We ran OFR2 on NbTi3 intermetallic (I4/mmm) and found that its N(E) within ~0.2 eV of EF is 1.581 states/eV per atom and its average Fermi velocity is 2.574 10⁵ m/s. We ran HISS on yttrium aluminum oxide (Y3AlO) (Pm-3m) and found that its N(E) within ~0.2 eV of EF is 0.527 states/eV per atom, its arithmetic mean of the Voigt and Reuss shear moduli is 56.68 GPa, its Young's modulus (Voigt–Reuss–Hill average) is 140.9 GPa, its elastic tensor component C11 is 163.9 GPa, its elastic tensor component C12 is 55.18 GPa and its elastic tensor component C44 is 58.29 GPa. We ran PBEsol+SOC on AuPt3 intermetallic (I4/mmm) and found that its N(E) within ~0.2 eV of EF is 1.165 states/eV per atom and its average Fermi velocity is 2.855 10⁵ m/s. We ran DFT-PBEsol on CaNiSn3 intermetallic (I4mm) and found that its N(E) within ~0.2 eV of EF is 0.325 states/eV per atom, its arithmetic mean of the Voigt and Reuss shear moduli is 16.28 GPa, its Young's modulus (Voigt–Reuss–Hill average) is 45.22 GPa, its elastic tensor component C11 is 91.36 GPa, its elastic tensor component C12 is 55.42 GPa and its elastic tensor component C13 is 54.94 GPa. When titanium sulfide (Ti2S) (P63/mmc) is calculated with DFT (r2SCAN), the N(E) within ~0.2 eV of EF is 0.709 states/eV per atom, the arithmetic mean of the Voigt and Reuss shear moduli is 71.47 GPa, the Young's modulus (Voigt–Reuss–Hill average) is 181.9 GPa, the elastic tensor component C11 is 191.1 GPa, the elastic tensor component C12 is 96.24 GPa and the elastic tensor component C13 is 87.28 GPa. We ran HSEsol+SOC on TiMoRuPt (Ama2) and found that its N(E) within ~0.2 eV of EF is 0.603 states/eV per atom. When Zr3Ni2Ga intermetallic (P4/mmm) is calculated with DFT (r2SCAN), the N(E) within ~0.2 eV of EF is 0.806 states/eV per atom, the Drude plasma energy ħω_p averaged over directions is 3.877 eV, the in-plane Drude plasma frequency is 4.156 eV, the free-carrier plasma energy in the c direction is 3.247 eV, the orientation-averaged ρλ product is 12.75 10⁻¹⁶ Ω m² and the product of resistivity and electron mean free path in the ab plane is 10.66 10⁻¹⁶ Ω m². We ran hybrid DFT (HSE06) on ZrAgCuSn (F-43m) (on the lattice of ZrRhCuSn) and found that its N(E) within ~0.2 eV of EF is 0.352 states/eV per atom and its average Fermi velocity is 5.386 10⁵ m/s. We ran hybrid DFT (HSE06) on YPtAu2 intermetallic (I4/mmm) and found that its N(E) within ~0.2 eV of EF is 0.297 states/eV per atom and its average Fermi velocity is 7.435 10⁵ m/s. When Nb4ZnSnC2 (P-6m2) is calculated with DFT (r2SCAN), the N(E) within ~0.2 eV of EF is 0.497 states/eV per atom. When strontium platinum silicide (SrPt3Si2) (P6/mmm) is calculated with HSEsol+SOC (remark: doubtful), the N(E) within ~0.2 eV of EF is 0.343 states/eV per atom. We ran hybrid DFT (HSE06) on Ni3Rh intermetallic (Pm-3m) and found that its N(E) within ~0.2 eV of EF is 0.346 states/eV per atom, its spin polarisation in the vicinity of the Fermi level is -52.67 %, its arithmetic mean of the Voigt and Reuss shear moduli is 91.27 GPa, its Young's modulus (Voigt–Reuss–Hill average) is 233.6 GPa, its elastic tensor component C11 is 218.5 GPa and its elastic tensor component C12 is 155.7 GPa. We ran DFT (r2SCAN) on NbW3 intermetallic (Immm) (pressure: 2 GPa) and found that its N(E) within ~0.2 eV of EF is 0.372 states/eV per atom and its average Fermi velocity is 8.065 10⁵ m/s. We ran DFT (r2SCAN) on Cd2CoSn (P63/mmc) and found that its N(E) within ~0.2 eV of EF is 0.343 states/eV per atom, its arithmetic mean of the Voigt and Reuss shear moduli is 39.49 GPa, its Young's modulus (Voigt–Reuss–Hill average) is 104.0 GPa, its elastic tensor component C11 is 164.5 GPa, its elastic tensor component C12 is 100.1 GPa and its elastic tensor component C13 is 49.79 GPa. When barium magnesium silicide (BaMg2Si2) (I4/mmm) is calculated with vdW-DF, the N(E) within ~0.2 eV of EF is 0.239 states/eV per atom. We ran DFT (r2SCAN) on GaAlNAs (P2221) ((010) plane strained biaxially by +1%) (remark: doubtful: the average over energy may be far from the value at the Fermi level itself, and can even change the other way) and found that its N(E) within ~0.2 eV of EF is 0.139 states/eV per atom. We ran hybrid DFT (HSE06) on VTiCN (I41md) and found that its N(E) within ~0.2 eV of EF is 0.341 states/eV per atom. When IrRhZnGa (F-43m) is calculated with hybrid DFT (HSE06), the N(E) within ~0.2 eV of EF is 0.192 states/eV per atom, the average Fermi velocity is 11.68 10⁵ m/s, the arithmetic mean of the Voigt and Reuss shear moduli is 107.6 GPa, the Young's modulus (Voigt–Reuss–Hill average) is 278.4 GPa, the elastic tensor component C11 is 351.0 GPa and the elastic tensor component C12 is 161.3 GPa. We ran DFT-PBEsol on MgZrCo (Cmcm) (at 3 GPa) and found that its N(E) within ~0.2 eV of EF is 0.691 states/eV per atom. When B2 PdAl is calculated with sX-LDA, the N(E) within ~0.2 eV of EF is 0.238 states/eV per atom and the average Fermi velocity is 14.11 10⁵ m/s. When calcium palladium boride (CaPd3B) (P4mm) is calculated with optPBE-vdW, the N(E) within ~0.2 eV of EF is 0.370 states/eV per atom. We ran WC on magnesium tin sulfide (Mg3SnS4) (P4/mmm) ([100]–[001] shear strain: +5.4%) and found that its N(E) within ~0.2 eV of EF is 0.022 states/eV per atom. When zirconium gallium carbide (Zr2GaC) (R-3m) is calculated with LAK, the N(E) within ~0.2 eV of EF is 0.292 states/eV per atom and the average Fermi velocity is 6.012 10⁵ m/s. We ran hybrid DFT (HSE06) on lanthanum tantalum germanide (LaTa2Ge2) (I4/mmm) and found that its N(E) within ~0.2 eV of EF is 0.259 states/eV per atom. We ran r²SCAN+rVV10 on MgZrCo4 intermetallic (F-43m) and found that its N(E) within ~0.2 eV of EF is 1.099 states/eV per atom, its spin polarisation in the vicinity of the Fermi level is -52.84 % and its maximum local spin moment is 1.605 μ_B. When Si5C2Ge3 (R3m) (pressure: 4 GPa) is calculated with GFN1-xTB (tight binding), the N(E) within ~0.2 eV of EF is 0.122 states/eV per atom. When In3GaSe6 (R3) is calculated with r²SCAN+D3(BJ)-ATM, the N(E) within ~0.2 eV of EF is 0.119 states/eV per atom. When CoSi (Pnma) is calculated with r²SCAN+SOC, the N(E) within ~0.2 eV of EF is 0.478 states/eV per atom. When dititanium nitride (R-3m) (same cell size and shape as Mo2N) is calculated with DFT (LDA), the N(E) within ~0.2 eV of EF is 0.895 states/eV per atom and the average Fermi velocity is 2.709 10⁵ m/s. When NbRuIrCo intermetallic (Pmmm) (pressure: 3 GPa) is calculated with MGGAC, the N(E) within ~0.2 eV of EF is 0.707 states/eV per atom and the average Fermi velocity is 4.499 10⁵ m/s. When MnCo2Al (Fm-3m) (+0.8% biaxial strain in the (001) plane) is calculated with r²SCAN+rVV10, the N(E) within ~0.2 eV of EF is 0.574 states/eV per atom, the average Fermi velocity is 1.873 10⁵ m/s, the spin polarisation in the vicinity of the Fermi level is 30.90 %, the maximum local spin moment is 2.911 μ_B, the E(ε) − E(0) is 1.248 meV per atom and the mean in-plane stress (negative in compression) is 2.224 GPa. We ran WC on scandium platinum oxide (Sc3PtO) (Pm-3m) and found that its N(E) within ~0.2 eV of EF is 1.191 states/eV per atom.